Computed values

* Y6Ga2Se9S3 in P1: HSE06 energy of mixing from Y3GaS6 and Y3GaSe6 in the Cmc21 structure 3.439 meV/atom